Crystal  Symmetry  Theory  Remark  ΔEf [eV/atom]
monoclinic Zr2NiGe  No. 11  BLYP  doubtful: it includes the strain energy of another functional's geometry  -0.57
tetragonal Rb2KPdCl2F4  No. 87  PET-MAD-S 1.6 (machine-learned potential)  -  -2.13
cubic BaPb3F8  No. 221  optB88-vdW  doubtful: it includes the strain energy of another functional's geometry  -2.98
Fr2ScInI6  Fm-3m  DFT-r2SCAN  -  -1.54